First-principles data

formula  space group  system  theory  remark  result
Sr2Co3O8  P-1  element: Li  r2SCAN+U  -  average Li binding energy at interstitial sites 3.62 eV/atom; average Li intercalation voltage 3.62 V; volumetric swelling on lithium uptake 1.9 %; energy above the convex hull of competing phases when fully loaded with lithium 53 meV per atom; V_avg for Li intercalation 3.62 V
Bi2Si2O7  P-1  spin-unpolarized  DFT-PBE  -  volume 14.2 Å3/atom
La3Pb5  Cmcm  -  DFT-r2SCAN  -  theoretical E_g 0.00 eV
Na3Li4Cu2Cl11  P-1  element: Cu  PBEsol+U+V  -  mean Hubbard parameter U from linear-response calculations 7.90 eV; linear-response inter-site V averaged over the ligands 0.25 eV; d character of the VBM (PBEsol+U+V) 1 %
FeCo2ZnC  C2/m  -  DFT-r2SCAN  -  ρ 7.68 g/cc; ΔE vs. competing phases 203 meV per atom; atomisation energy per atom 4.54 eV/atom; DOS at the Fermi level 0.33 per eV per atom
KTbSe4  P4/nbm  -  DFT-PBE  -  volume 27.7 Å3/atom
Rb2NaBa2BiI4  P2/m  -  DFT-r2SCAN  -  theoretical E_g 1.38 eV
Co3Ni  I4/mmm  -  DFT-r2SCAN  -  magnetization M 1.56 μB/atom
Li2CuMn3O8  C2/m  -  DFT-PBE  -  heat of formation -1.66 eV/atom
ZrFe3CoP2  Amm2  -  DFT-r2SCAN  -  magnetization M 1.18 μB/atom
sodium hexafluorophosphate  P63/m  -  DFT-r2SCAN  -  magnetization M 0.00 μB/atom
trirutile-type LiMgFeF6  P42nm  -  r2SCAN+U  the magnetic order is undecided  highest magnetic moment on any atom 4.11 Bohr magnetons; saturation magnetisation μ_0M_s 0.60 T; energy of the lowest non-ferromagnetic order relative to the ferromagnetic state 0.0 meV per magnetic atom